First-principles data

* Ba3CdTa2O9 (P-3m1): DFT-LDA computed smallest direct gap 3.674 eV
* Mo2CuRuNi2Ga2 (C222, #21): GGA-PBEsol near-Fermi-level density of states (DOS, window half-width ≈ 0.2 eV) 0.790 states/eV per atom, Hill-averaged shear modulus GH 50.25 GPa, modulus of elasticity (Hill average) 140.1 GPa, ν_VRH 0.394, polycrystalline longitudinal sound velocity 5.416 km s⁻¹, transverse sound velocity vt of the polycrystalline aggregate 2.266 km s⁻¹